We ran PBE0-D3(BJ)//ωB97X-D3(BJ) on the dissociative attachment of a free electron to GeH$_{3}$(SH) (gas phase, products GeH$_{2}$(SH)⁻ and H) (remark: not checked against measurements) and found that its thermodynamic energy threshold E$_{thr}$ at 0 K is 1.31 eV.
When the gas-phase dissociative electron attachment e⁻ + ZrCl4(OMe2) → ZrCl4⁻ + Me2O is calculated with B2GP-PLYP-D3(BJ)//ωB97X-D3(BJ) (remark: not checked against measurements), the thermodynamic energy threshold E$_{thr}$ at 0 K is -0.72 eV.
When the gas-phase dissociative electron attachment e⁻ + ReO(NH2) → Re(NH2)⁻ + O is calculated with r2SCAN-D4//ωB97X-D3(BJ) (remark: not checked against measurements; a structure keeps a stray imaginary mode), the thermodynamic energy threshold E$_{thr}$ at 0 K is 6.54 eV.
We ran r2SCAN-D4//ωB97X-D3(BJ) on the gas-phase ion-pair formation e⁻ + RuCl2(CO)3 → RuCl2(CO)2⁻ + CO⁺ + e⁻ (remark: not checked against measurements) and found that its thermodynamic energy threshold E$_{thr}$ at 0 K is 12.14 eV.
We ran ωB97M-V//ωB97X-D3(BJ) on the gas-phase dissociative ionization e⁻ + V(NH2)3 → V(NH2)2⁺ + NH2 + 2 e⁻ (remark: not checked against measurements) and found that its thermodynamic energy threshold E$_{thr}$ at 0 K is 10.36 eV.
When the dissociative attachment of a free electron to PtCl(CO) (gas phase, products Pt(CO)⁻ and Cl) is calculated with CCSD(T)//ωB97X-D3(BJ) (remark: not checked against measurements), the thermodynamic energy threshold E$_{thr}$ at 0 K is 1.78 eV.
We ran CCSD(T)//ωB97X-D3(BJ) on ion-pair production in the gas phase (e + BCl(NH$_{2}$)$_{2}$ → BCl(NH$_{2}$)⁺ + NH$_{2}$⁻ + e) (remark: not checked against measurements) and found that its thermodynamic energy threshold E$_{thr}$ at 0 K is 11.61 eV.
When the gas-phase dissociative electron attachment e⁻ + Sb(OMe)3 → Sb(OMe)2 + OCH3⁻ is calculated with ωB97M-V//ωB97X-D3(BJ) (remark: not checked against measurements), the thermodynamic energy threshold E$_{thr}$ at 0 K is 1.72 eV.
We ran PBE0-D3(BJ)//ωB97X-D3(BJ) on the gas-phase dissociative electron attachment e⁻ + SiMe3(SMe) → SiMe3 + SMe⁻ (remark: not checked against measurements) and found that its thermodynamic energy threshold E$_{thr}$ at 0 K is 2.04 eV.
We ran B2GP-PLYP-D3(BJ)//ωB97X-D3(BJ) on the CHCl$_{2}$ + H⁺ + 2e⁻ channel in the electron ionization of gas-phase CH$_{2}$Cl$_{2}$ (remark: this method's mean absolute error is over its lab check's limit) and found that its thermodynamic energy threshold E$_{thr}$ at 0 K is 17.55 eV.
When the gas-phase ion-pair formation e⁻ + VO(OMe)2 → V(OMe)2⁺ + O⁻ + e⁻ is calculated with B2GP-PLYP-D3(BJ)//ωB97X-D3(BJ) (remark: not checked against measurements), the thermodynamic energy threshold E$_{thr}$ at 0 K is 11.92 eV.
We ran B2GP-PLYP-D3(BJ)//ωB97X-D3(BJ) on the reaction Cd(OH)(g) + e⁻ → Cd(g) + OH⁺(g) + 2e⁻ (remark: not checked against measurements) and found that its thermodynamic energy threshold E$_{thr}$ at 0 K is 14.25 eV.